| compound | system | theory | remark | core-level O 1s binding-energy shift (relative to its element's mean in the defect-free film) [eV] |
|---|---|---|---|---|
| low-density a-InGaZnO4 (ρ = 4.75 g/cm³) | O atom (neighbours Zn at 1.90 Å (which has 4 O), Zn at 1.91 Å (3 O), In at 2.03 Å (6 O); 2.78 Å from the defect) at interstitial H (charge -1; as H on metal; nearest metals Zn at 1.7 Å, In at 1.9 Å, In at 3.4 Å, Zn at 3.5 Å and Ga at 3.5 Å) | HSE06 ΔSCF on r2SCAN geometries | not checked against measurements; a learned potential made the glass; usually not the lowest form at this charge; includes a lasting rearrangement of the glass; without the cell's charged background, about 0.2 eV higher per unit of positive charge | -1.35 |